Computed values

Formula & Space group & Case & Method & Remark & Result \\
\hline
CsMn$_2$V$_2$O$_7$Cl & #28 & - & r2SCAN+U & - & phonon free energy at 50 K 61 meV atom⁻¹; phonon free energy at 100 K 57 meV atom⁻¹; phonon free energy at 200 K 43 meV atom⁻¹; phonon free energy at 298 K 20 meV atom⁻¹; phonon free energy at 600 K -88 meV atom⁻¹; phonon free energy at 1000 K -285 meV atom⁻¹ \\
alpha-Ga4GeO8 & C2/m & holes & HSE06 + spin-orbit coupling & The holes are so heavy that they may hop rather than move in bands, which the calculation assumes & Seebeck coefficient at 900 K and a carrier concentration of 1e+18 cm⁻³ 819 μV/K; Seebeck coefficient at 900 K and a carrier concentration of 1e+19 cm⁻³ 621 μV/K; Seebeck coefficient at 900 K and a carrier concentration of 1e+20 cm⁻³ 423 μV/K; Seebeck coefficient at 900 K and a carrier concentration of 1e+21 cm⁻³ 228 μV/K \\
YbPdH$_3$ & #221 & - & r2SCAN meta-GGA & - & phonon free energy at 50 K 97 meV atom⁻¹; phonon free energy at 100 K 94 meV atom⁻¹; phonon free energy at 200 K 82 meV atom⁻¹; phonon free energy at 298 K 64 meV atom⁻¹; phonon free energy at 600 K -21 meV atom⁻¹; phonon free energy at 1000 K -184 meV atom⁻¹ \\
C12H10CdN2O4 & I4122 & - & r2SCAN+rVV10 and r2SCAN & - & ν of the strongest IR band 1604 cm^-1; IR intensity of the most intense mode 1575 km/mol; IR intensity summed over all modes 6637 km/mol; highest infrared-active longitudinal optical mode frequency 3178 cm^-1 \\
Pb2HgO2Cl2 & C2/m & - & r2SCAN+rVV10 and r2SCAN & - & Fröhlich coupling constant α for electrons 2.81; electron-polaron binding energy E$_b$ 76 meV; electron polaron mass 0.91 m₀; valence-band Fröhlich constant 3.88; E$_b$ (hole polaron) 107 meV; polaron-renormalised hole mass 2.4 m₀ \\
4H-PbI$_2$ & #186 & - & r2SCAN and r2SCAN+rVV10 & signs depend on the cell's orientation & Pockels tensor component r$_{51}$ 0.63 pm/V; Pockels tensor component r$_{33}$ 0.53 pm/V; Pockels tensor component r$_{13}$ 0.19 pm/V \\
MgInGaSe$_4$ & #82 & 600 K & r2SCAN+rVV10 & - & phononic part of the thermal conductivity 2.5 W/m·K; lattice thermal conductivity κ$_l$ in the absence of isotopic disorder 2.5 W/m·K; lattice contribution to the thermal conductivity with 100 nm grains 1.7 W/m·K; thermal diffusivity of the lattice 1.6 mm²/s; isochoric heat capacity per unit volume 1.55 MJ/(m³ K); heat-capacity-weighted anharmonic linewidth (% of frequency) 2.3 \\
Ag$_2$BeGeO$_4$ & #82 & - & r2SCAN meta-GGA & - & r.m.s. amplitude of thermal vibration of O along the c-axis at T = 298 K 0.106 Å; rms vibrational amplitude of oxygen in a direction perpendicular to c at 298 K 0.093 Å \\
SrPtSb & #187 & Pt 4f7/2 & HSE06 hybrid DFT & - & E$_B$ referred to the Fermi level 69.91 eV \\
defect chalcopyrite CdGa$_2$S$_4$ & #82 & - & r2SCAN meta-GGA & - & rms atomic displacement of cadmium per Cartesian direction at 298 K 0.122 Å; rms atomic displacement of gallium per Cartesian direction at 298 K 0.102 Å; rms atomic displacement of sulfur per Cartesian direction at 298 K 0.106 Å \\
perovskite LaYO$_3$ & - & mobile holes (h⁺) & r2SCAN + spin-orbit coupling & - & Seebeck coefficient at 900 K and a carrier concentration of 1e+18 cm⁻³ 847 μV/K; Seebeck coefficient at 900 K and a carrier concentration of 1e+19 cm⁻³ 649 μV/K; Seebeck coefficient at 900 K and a carrier concentration of 1e+20 cm⁻³ 451 μV/K; Seebeck coefficient at 900 K and a carrier concentration of 1e+21 cm⁻³ 253 μV/K \\
Bi$_2$MnGaO$_6$ & #1 & - & r2SCAN+U & without LO-TO splitting & highest optical phonon frequency at Γ 681 cm^-1 \\
La2Si2O7 & P21/c & electrons & HSE06 + spin-orbit coupling & - & peak relaxation-time-normalized power factor at 300 K with S at least 100 μV K⁻¹ in absolute value 3.5 ×10¹⁰ W/(m K² s) \\
BeGeN2 & I-42d & - & r2SCAN meta-GGA & - & Fröhlich coupling constant α for electrons 0.661; electron-polaron binding energy E$_b$ 71 meV; electron polaron mass 0.43 m₀; valence-band Fröhlich constant 1.17; E$_b$ (hole polaron) 126 meV; polaron-renormalised hole mass 1.2 m₀ \\
Y2Ti2O5Te2 & I4/mmm & at 600 K & r2SCAN+rVV10 & - & 3rd-order/2nd-order force ratio in percent for thermal displacements with classical statistics 25; percentage share of four-phonon interactions in the scattering of heat-conducting phonons 10; wave-like tunneling share of κ$_L$ in percent 12 \\
YBiTe$_3$ & #160 & - & r2SCAN and r2SCAN+rVV10 & - & highest infrared-active longitudinal optical mode frequency 194 cm^-1 \\
CaAgAs & #189 & - & r2SCAN meta-GGA & - & r.m.s. amplitude of thermal vibration of Ca along the c-axis at T = 298 K 0.094 Å; rms vibrational amplitude of calcium in a direction perpendicular to c at 298 K 0.092 Å; r.m.s. amplitude of thermal vibration of Ag along the c-axis at T = 298 K 0.125 Å; rms vibrational amplitude of silver in a direction perpendicular to c at 298 K 0.111 Å; r.m.s. amplitude of thermal vibration of As along the c-axis at T = 298 K 0.086 Å; rms vibrational amplitude of arsenic in a direction perpendicular to c at 298 K 0.086 Å \\
CoTiTeO$_6$ & #163 & - & r2SCAN+U & without LO-TO splitting & highest optical phonon frequency at Γ 718 cm^-1 \\
Cs2NaAsO4 & P21/m & holes & r2SCAN + spin-orbit coupling & The holes are so heavy that they may hop rather than move in bands, which the calculation assumes & Seebeck coefficient at 900 K and a carrier concentration of 1e+18 cm⁻³ 882 μV/K; Seebeck coefficient at 900 K and a carrier concentration of 1e+19 cm⁻³ 684 μV/K; Seebeck coefficient at 900 K and a carrier concentration of 1e+20 cm⁻³ 486 μV/K; Seebeck coefficient at 900 K and a carrier concentration of 1e+21 cm⁻³ 288 μV/K \\
CuZn(SO4)2 & P21/c & - & r2SCAN meta-GGA & - & rms atomic displacement of copper per Cartesian direction at 0 K 0.045 Å; rms atomic displacement of zinc per Cartesian direction at 0 K 0.044 Å; rms atomic displacement of sulfur per Cartesian direction at 0 K 0.040 Å; rms atomic displacement of oxygen per Cartesian direction at 0 K 0.060 Å \\
ScRh$_6$P$_4$ & #174 & - & r2SCAN meta-GGA & has imaginary modes; without LO-TO splitting & highest optical phonon frequency at Γ 470 cm^-1 \\
double perovskite Sr$_2$LuIrO$_6$ & - & - & r2SCAN meta-GGA & may be too low, without LO-TO splitting & largest phonon frequency in the Brillouin zone 775 cm^-1 \\
Ca$_4$LuO(BO$_3$)$_3$ & #8 & negative charge carriers (e⁻) & r2SCAN + spin-orbit coupling & - & Seebeck coefficient at 300 K and a carrier concentration of 1e+18 cm⁻³ -434 μV/K; Seebeck coefficient at 300 K and a carrier concentration of 1e+19 cm⁻³ -241 μV/K; Seebeck coefficient at 300 K and a carrier concentration of 1e+20 cm⁻³ -86 μV/K; Seebeck coefficient at 300 K and a carrier concentration of 1e+21 cm⁻³ -26 μV/K \\
CuVO4 & Imma & electrons & HSE06 + spin-orbit coupling & - & Seebeck coefficient at 600 K and a carrier concentration of 1e+18 cm⁻³ -799 μV/K; Seebeck coefficient at 600 K and a carrier concentration of 1e+19 cm⁻³ -601 μV/K; Seebeck coefficient at 600 K and a carrier concentration of 1e+20 cm⁻³ -402 μV/K; Seebeck coefficient at 600 K and a carrier concentration of 1e+21 cm⁻³ -201 μV/K \\